crystal & system & theory & calculated absorption onset relative to the band gap with spin–orbit coupling [eV] & n(633 nm) with SOC & birefringence Δn at 633 nm including spin-orbit coupling \\
\hline
sillenite Bi$_{12}$TiO$_{20}$ & gap: HSE06, wavelength: 633, thickness: 500 & an independent-particle absorption spectrum with spin-orbit coupling (r2SCAN, with HSE06's shift) & 0.28 & 2.49 & 0.000 \\